| Compound | System | Method | Remark | Result |
|---|---|---|---|---|
| alpha-cristobalite SiO2 (101) surface, single silanol coverage 4.9 /nm² | reaction O-H* + Hf(NEt2)4 → O-Hf(NEt2)3* + HNEt2 (first ligand exchange), lateral cell area of 1.63 nm² | rev-vdW-DF2//r2SCAN+rVV10 | not checked against measurements | ΔE_ads before reaction (negative if bound) -1.06 eV; reaction energy for the lowest-energy site found, between separated reactants and separated products -1.92 eV; E_rxn with the gaseous product still adsorbed, relative to the separated reactants -2.01 eV |
| Si(100)-(2×1), with one Cl on each dimer atom | etch step (*Si)SiCl3 + Cl(g) → *Si• + SiCl4(g) (Cl• breaking the last Si-Si back bond; once the site has reacted with 2 Cl2), 1.18 nm² cell | HSE06-D3(BJ)//r2SCAN+rVV10 with a ωB97M-V cluster correction | not checked against measurements; includes the strain of a crowded layer; without the halogen atom's spin-orbit coupling | adsorption energy of the reactant in the initial state, negative when bound -0.22 eV |